First-principles data

r²SCAN+rVV10 predicts that a neutral Sn atom on Si's site in clean Si(001)-2×1 at an in-plane strain of +1.5% (2.44 nm² surface cell) has a ⟨d(Sn–host)⟩ for the bonds of Sn in the top atomic layer of 2.69 Å, an average bond length between Sn in the second atomic layer and its host neighbors of 2.60 Å, a mean length of the Sn atom's bonds to the host (in the third atomic layer (between the dimer rows)) of 2.58 Å, a mean length of the Sn atom's bonds to the host (in the fourth atomic layer (between the dimer rows)) of 2.58 Å, a mean length of the Sn atom's bonds to the host (in the fourth atomic layer (under a dimer row)) of 2.54 Å and a mean bond length ⟨d(Sn–host)⟩ for Sn at a site in the 6th atomic layer of 2.54 Å.